beta-silicon nitride (P6_3/m), nearest-neighbor Hf_Si–Va_N pair, N site, CN = 3 (Si), d_avg = 1.74 Å, M = 0 μB (q = -1), 1 μB (q = -2), metastable at q = -1 by HISS (remark: such values missed their lab check) → full width at half maximum of the emission band at 0 K for electron capture at charge -1 0.50 eV, luminescence band width at 0 K for capture of a hole by the defect with charge -2 0.51 eV
4H-silicon carbide, complex of vanadium replacing silicon and a vacant carbon site, at the hexagonal C site and the quasi-cubic Si site, total magnetic moment 1 μB (charge +2) and 2 μB (charge +1), metastable state of charge +1 by DD-r²SCAN (remark: such values missed their lab check) → full width at half maximum of the emission band at 0 K for electron capture at charge +2 0.38 eV
rutile (titanium dioxide), Co_Ti, M_tot = 1 μ_B at q = 0, M_tot = 2 μ_B at q = -1, metastable state at q = -1 by r2SCAN (remark: the same atoms are lower as another defect; a lower electronic state was found; depends on the cell's size; such values missed their lab check) → full width at half maximum of the emission band at 0 K for electron capture at charge 0 0.50 eV
cubic boron arsenide, Ge_B, net magnetization 0 μB (q = +1), 1 μB (q = 0) by DD-r²SCAN (remark: such values missed their lab check) → luminescence band width at 0 K for capture of a hole by the defect with charge 0 0.07 eV
rutile GeO2 (P42/mnm), Pt on Ge's site, net spin 1 μB at charge +1 and 0 μB at charge 0 by HISS (remark: such values missed their lab check) → full width at half maximum of the emission band at 0 K for electron capture at charge +1 0.61 eV
c-silicon, nearest-neighbor N_Si–Ni_i pair, M_tot = 0 μ_B at q = +1, M_tot = 1 μ_B at q = 0, metastable state at q = 0 by HSE06 (remark: a lower electronic state was found; such values missed their lab check) → full width at half maximum of the emission band at 0 K for electron capture at charge +1 0.12 eV
MgO (Fm-3m), Co on Mg's site, net spin 1 μB at charge +2 and 0 μB at charge +1 by HISS (remark: the spin is unsure; such values missed their lab check) → full width at half maximum of the emission band at 0 K for electron capture at charge +2 0.68 eV
zinc-blende GaAs (F-43m), B on Ga's site next to a vacancy of As, net spin 0 μB at charge +3 and 1 μB at charge +2 by DD-r²SCAN (remark: one charge is never the lowest (negative U); such values missed their lab check) → full width at half maximum of the emission band at 0 K for electron capture at charge +3 0.08 eV
α-alumina, nearest-neighbor Ga_Al–H_i pair, M_tot = 1 μ_B at q = -2, M_tot = 0 μ_B at q = -3, metastable state at q = -2 by HSE06 (remark: it has rearranged away from the named sites; the pair isn't bound at some charges; such values missed their lab check) → luminescence band width at 0 K for capture of a hole by the defect with charge -3 0.80 eV
HfZrO4 (Pc), vacancy of O next to interstitial H, on the O site with 2 Hf + 1 Zr neighbours at a mean 2.11 Å, net spin 1 μB at charge +2 and 0 μB at charge +1, in a metastable form at charge +1 by DD-r²SCAN (remark: one charge is never the lowest (negative U); the pair isn't bound at some charges; the host also self-traps holes; such values missed their lab check) → luminescence band width at 0 K for capture of a hole by the defect with charge +1 0.48 eV
wurtzite gallium nitride (P6_3mc), nearest-neighbor Mg_Ga–Va_Ga pair, M_tot = 0 μ_B at q = 0, M_tot = 1 μ_B at q = -1, metastable state at q = -1 by HISS (remark: such values missed their lab check) → full width at half maximum of the emission band at 0 K for electron capture at charge 0 0.53 eV, luminescence band width at 0 K for capture of a hole by the defect with charge -1 0.54 eV
cuprite cuprous oxide, Cl_O, M_tot = 1 μ_B at q = 0, M_tot = 0 μ_B at q = -1, metastable state at q = -1 by r2SCAN (remark: it has rearranged away from the named sites; one charge is never the lowest (negative U); such values missed their lab check) → luminescence band width at 0 K for capture of a hole by the defect with charge -1 0.14 eV
monoclinic zirconia (P2_1/c), Tc_Zr, net magnetization 1 μB (q = +2), 2 μB (q = +1) by HISS (remark: such values missed their lab check) → full width at half maximum of the emission band at 0 K for electron capture at charge +2 0.57 eV
C-type yttrium oxide, Sb_Y, 6-fold O-coordinated Y site, mean distance 2.28 Å, total magnetic moment 0 μB for q = -2 and 1 μB for q = -3 by HISS (remark: it has rearranged away from the named sites; one charge is never the lowest (negative U); one vibration describes it poorly; the host also self-traps holes; such values missed their lab check) → luminescence band width at 0 K for capture of a hole by the defect with charge -3 0.44 eV
β-gallium oxide, nearest-neighbor Hf_Ga–Va_O pair, mean bond lengths 2.00 Å to the 6 O neighbours of the Ga site and 1.87 Å to the 3 Ga neighbours of the O site, net magnetization 1 μB at charge +2 and 0 μB at charge +1, metastable configuration of charge +2 by DD-r²SCAN (remark: one charge is never the lowest (negative U); the pair isn't bound at some charges; the host also self-traps holes; such values missed their lab check) → luminescence band width at 0 K for capture of a hole by the defect with charge +1 0.52 eV
diamond (carbon), Rh_C, net magnetization 1 μB (q = 0), 0 μB (q = -1) by DD-r²SCAN (remark: the spin is unsure; such values missed their lab check) → luminescence band width at 0 K for capture of a hole by the defect with charge -1 0.24 eV